* CaCdCu4O6 in Pmm2, (100) in-plane biaxial strain of -3%: r2SCAN+SOC cell volume per atom 11 Å3/atom
* Mg4P2O in I4/mmm: WC (remark: doubtful) m_h* (harmonic average over directions) 0.552 m0